DFT results

| Formula | Space group | System | experiment | Method | Volumetric mass density [g cm⁻³] |
|---|---|---|---|---|---|
| trisodium phosphide | P2_13 | spin-paired calculation | Na3P (Na3As type, P63/mmc): density = 1.74 g/cm³ (298 K) | r²SCAN | 1.97 |